Computed values

V4RuRh3 in Pmc2_1, No. 26 / r2SCAN meta-GGA / average QTAIM charge of V 1.08 e / average QTAIM charge of Ru -1.01 e / average QTAIM charge of Rh -1.11 e
Ba5PdAu2O in Cmc21 / r2SCAN meta-GGA / average QTAIM charge of Ba 1.19 e / average QTAIM charge of Pd -1.52 e / average QTAIM charge of Au -1.48 e / average QTAIM charge of O -1.45 e
Bi2(SeO4)(TeO3)2 in C2/c, No. 15 / r2SCAN meta-GGA / average QTAIM charge of Bi 2.09 e / average QTAIM charge of Te 2.40 e / average QTAIM charge of Se 2.94 e / average QTAIM charge of O -1.19 e
Fe3GaAl in R-3m, No. 166 / r2SCAN meta-GGA / average QTAIM charge of Fe -0.50 e / average QTAIM charge of Ga 0.06 e / average QTAIM charge of Al 1.45 e
Ni7ZnSb2As2 in I4/mmm, No. 139 / r2SCAN meta-GGA / average QTAIM charge of Ni -0.08 e / average QTAIM charge of Zn 0.29 e / average QTAIM charge of Sb 0.26 e / average QTAIM charge of As -0.13 e
Na2ZnPd2O6 in C2/m, No. 12 / r2SCAN meta-GGA / average QTAIM charge of Na 0.88 e / average QTAIM charge of Zn 1.33 e / average QTAIM charge of Pd 1.45 e / average QTAIM charge of O -1.00 e
SnS in I4/m, No. 87 / r2SCAN+rVV10 / average QTAIM charge of Sn 0.98 e / average QTAIM charge of S -0.98 e
AgBi2VO6 in R3 / r2SCAN meta-GGA / average QTAIM charge of Ag 0.64 e / average QTAIM charge of Bi 1.99 e / average QTAIM charge of V 2.28 e / average QTAIM charge of O -1.15 e